DFT results

With HSE (32% exact exchange), we obtain for S in Al41Ga2In5N48 a mixing energy with respect to the strain-free binaries of 58 meV per cation.